Calculated properties

4H-silicon carbide, Na at an interstitial site, polytype 4H, defect charge +1, defect conc. 1E20/cm3, excl. free-carrier scattering by PBEsol (partly with r2SCAN force constants) + T-matrix and Boltzmann transport (remark: the same calculation in r2SCAN missed its lab check on dopants that give free carriers; the defect's scattering is probably a little low; from a small supercell, whose images affect the defect strongly) -> average phonon-defect scattering rate at 2 THz due to force-constant changes only 0.061 ns⁻¹, average phonon-defect scattering rate at 3 THz due to force-constant changes only 0.33 ns⁻¹, average phonon-defect scattering rate at 4 THz due to force-constant changes only 1.1 ns⁻¹, average phonon-defect scattering rate at 6 THz due to force-constant changes only 6.6 ns⁻¹, average phonon-defect scattering rate at 8 THz due to force-constant changes only 48 ns⁻¹, average phonon-defect scattering rate at 12 THz due to force-constant changes only 120 ns⁻¹